Computed values

Formula; Space group; Method; ΔH_f [eV atom⁻¹]
Bi2Y; Cmce, #64; DFT-PBE; -0.56